DFT results

DFT (r2SCAN) predicts that the (11-20) NiSnBi surface (R-3m) (film thickness 4.2 Å) has a mean distance to the closest neighbouring atom of 2.548 Å, a separation of the film's two opposite outermost atomic planes of 2.960 Å and a closest atom–atom distance of 2.511 Å.

EAM (force field) predicts that the (110) TaPd surface (P4/nmm) (film thickness 4.6 Å) has a γ_surf of 1.7 J/m^2.